Computed values

According to PET-OMAD-S+D3(BJ) (machine-learned potential), BeCd4SeS4 [P1] has a G_Hill of 21.60 GPa, a VRH-averaged elastic modulus E of 58.61 GPa, a Γ-point frequency of the computational cell's topmost phonon branch of 535.0 cm-1, an energy of mixing ΔE_mix (reference states: BeCd4Se5 and BeCd4S5, both in space group I-4) of 2.022 meV atom⁻¹, a polycrystalline Poisson's ratio ν (Hill average) of 0.356 and a polycrystalline longitudinal elastic wave velocity vl of 4.393 km/s.
According to SevenNet-0 (machine-learned potential), Fe6GeGa [P-6m2] has a G_Hill of 38.22 GPa, a VRH-averaged elastic modulus E of 102.9 GPa, a Γ-point frequency of the computational cell's topmost phonon branch of 236.6 cm-1, a polycrystalline Poisson's ratio ν (Hill average) of 0.346, a polycrystalline longitudinal elastic wave velocity vl of 4.445 km/s and an aggregate shear-wave velocity VS of 2.156 km/s.
At the PET-MAD-S 1.6 (machine-learned potential) level, Sr3Pd2Sn3 [C2/m] shows a G_Hill of 19.66 GPa, a VRH-averaged elastic modulus E of 50.85 GPa, a polycrystalline Poisson's ratio ν (Hill average) of 0.294, a polycrystalline longitudinal elastic wave velocity vl of 3.317 km/s, an aggregate shear-wave velocity VS of 1.793 km/s and an elastic Debye temperature θD of 195.7 K.
At the SevenNet-0 (machine-learned potential) level, KPtF6 [R-3] shows a G_Hill of 6.29 GPa, a VRH-averaged elastic modulus E of 16.76 GPa, a c11 of 28.37 GPa, a c12 of 12.81 GPa, a c13 of 10.33 GPa and a c33 of 26.09 GPa.
According to r²SCAN, Hg3ZnSe4 [I-42m] has a G_Hill of 16.50 GPa, a VRH-averaged elastic modulus E of 44.87 GPa, a c11 of 65.90 GPa, a c12 of 47.18 GPa, a c13 of 47.08 GPa and a c33 of 65.28 GPa.
According to PET-OMat-S (machine-learned potential), Ca2MgNi2 [Immm] has a G_Hill of 25.05 GPa, a VRH-averaged elastic modulus E of 64.37 GPa, a polycrystalline Poisson's ratio ν (Hill average) of 0.285, a polycrystalline longitudinal elastic wave velocity vl of 4.860 km/s, an aggregate shear-wave velocity VS of 2.665 km/s and an elastic Debye temperature θD of 321.2 K.
At the Stillinger-Weber (force field) level, Cd3Hg2S2Se3 [R3m] shows a G_Hill of 28.91 GPa, a VRH-averaged elastic modulus E of 74.10 GPa, a c11 of 97.44 GPa, a c12 of 36.46 GPa, a c13 of 34.64 GPa and a c33 of 102.8 GPa.
According to EAM (force field), Pd2Ni3 [Pm] has a G_Hill of 43.87 GPa, a VRH-averaged elastic modulus E of 120.2 GPa, a Γ-point frequency of the computational cell's topmost phonon branch of 272.1 cm-1, a polycrystalline Poisson's ratio ν (Hill average) of 0.370, a polycrystalline longitudinal elastic wave velocity vl of 4.574 km/s and an aggregate shear-wave velocity VS of 2.079 km/s.
According to EAM (force field), NiAgCu3 [R3m] has a G_Hill of 28.36 GPa, a VRH-averaged elastic modulus E of 78.78 GPa, a c11 of 157.9 GPa, a c12 of 93.00 GPa, a c13 of 87.24 GPa and a c33 of 220.5 GPa.
At the PET-OMAD-S (machine-learned potential) level, YTiNbIr2 [I-4m2] shows a G_Hill of 44.74 GPa, a VRH-averaged elastic modulus E of 122.7 GPa, a c11 of 213.1 GPa, a c12 of 137.4 GPa, a c13 of 119.4 GPa and a c33 of 250.3 GPa.
At the EAM (force field) level, W2CoPt5 [Amm2] shows a G_Hill of 39.97 GPa, a VRH-averaged elastic modulus E of 113.3 GPa, a Γ-point frequency of the computational cell's topmost phonon branch of 193.3 cm-1, an energy of mixing ΔE_mix (reference states: WCo3 and WPt3, both in space group P63/mmc) of -38.65 meV atom⁻¹, a polycrystalline Poisson's ratio ν (Hill average) of 0.418 and a polycrystalline longitudinal elastic wave velocity vl of 3.862 km/s.
At the MACE-MPA-0 (machine-learned potential) level, FeIr3Rh12 [P4/mmm] shows a G_Hill of 160.8 GPa, a VRH-averaged elastic modulus E of 410.4 GPa, a c11 of 469.3 GPa, a c12 of 229.6 GPa, a c13 of 224.8 GPa and a c33 of 456.3 GPa.
At the HSE level, ZnCoTe2O6 [P21/c] shows a G_Hill of 48.78 GPa, a VRH-averaged elastic modulus E of 122.8 GPa, a largest local spin magnetic moment μ_spin of 2.701 μ_B, an energy of mixing ΔE_mix (reference states: CoTeO3 and ZnTeO3, both in space group Pnma) of 0.017 meV atom⁻¹, a polycrystalline Poisson's ratio ν (Hill average) of 0.259 and a polycrystalline longitudinal elastic wave velocity vl of 4.815 km/s.
According to PET-MAD-S 1.6 (machine-learned potential), NaAg2Tl3S6 [C2/m] has a G_Hill of 13.95 GPa, a VRH-averaged elastic modulus E of 38.57 GPa, a Γ-point frequency of the computational cell's topmost phonon branch of 255.4 cm-1, an energy of mixing ΔE_mix (reference states: AgTlS2 and NaTlS2, both in space group R-3m) of 6.652 meV atom⁻¹, a polycrystalline Poisson's ratio ν (Hill average) of 0.382 and a polycrystalline longitudinal elastic wave velocity vl of 3.283 km/s.
According to r²SCAN, Cs2SrCdAs2 [P-4m2] has a G_Hill of 11.39 GPa, a VRH-averaged elastic modulus E of 29.16 GPa, a c11 of 42.49 GPa, a c12 of 16.18 GPa, a c13 of 13.30 GPa and a c33 of 31.23 GPa.
At the PET-OMat-S+D3(BJ) (machine-learned potential) level, Ga2TeS [P6_3mc] shows a G_Hill of 16.42 GPa, a VRH-averaged elastic modulus E of 41.60 GPa, a c11 of 80.67 GPa, a c12 of 21.51 GPa, a c13 of 10.33 GPa and a c33 of 40.25 GPa.